LuTiSi (P4/nmm); r2SCAN; largest atom-resolved magnetic moment: 0.65 μ_B; saturation magnetisation μ_0M_s: 0.10 T; abs((N_↑ − N_↓)/(N_↑ + N_↓)) at EF: 33 %; energy of the lowest non-ferromagnetic order relative to the ferromagnetic state: 14 meV per magnetic atom
GdW17S36 (P-6m2); r2SCAN+rVV10; largest atom-resolved magnetic moment: 6.95 μ_B; saturation magnetisation μ_0M_s: 0.00 T; abs((N_↑ − N_↓)/(N_↑ + N_↓)) at EF: 0.00 %; energy of the lowest non-ferromagnetic order relative to the ferromagnetic state: -5 meV per magnetic atom
vanadium iron ruthenium telluride (V2Fe2RuTe) (I4/mmm, tetragonal); r2SCANh (remark: the magnetic order is undecided); largest atom-resolved magnetic moment: 2.88 μ_B; saturation magnetisation μ_0M_s: 0.22 T
manganese hafnium oxide (MnHfO3) (R3c, rhombohedral); r2SCANh; largest atom-resolved magnetic moment: 4.15 μ_B; saturation magnetisation μ_0M_s: 0.00 T; energy of the lowest non-ferromagnetic order relative to the ferromagnetic state: -30 meV per magnetic atom